| Crystal | Space group | System | Theory | Remark | Result |
|---|---|---|---|---|---|
| initially clean NiSi(010) (Pnma setting, b the shortest axis) after adsorption of 14.2 O/nm² | - | removal of one surface atom as SiO(g), cell area 1.13 nm² | rev-vdW-DF2//r2SCAN+rVV10 | not checked against measurements; a rebuilt layer, which a real surface needn't reach; an upper bound; the starting surface has a lower form | lowest removal energy found among the sites, with any ligands supplied by the surface 4.65 eV |
| wurtzite GaN | P63mc | Zn on Ga's site next to a vacancy of Ga, charge -1, spin 3/2, about C1 symmetry, nucleus: Ga with 4 N at 1.93 to 1.95 Å, 3.86 Å from the atom with the most spin | r2SCAN on HSE06 geometries | the isotropic part lacks core polarization; in a test radical the isotropic part was over 25% off the all-electron value | ⁶⁹Ga isotropic hyperfine coupling -33.3 MHz; dipolar hyperfine coupling T(⁶⁹Ga) (A∥ = A_iso + 2T) -0.35 MHz |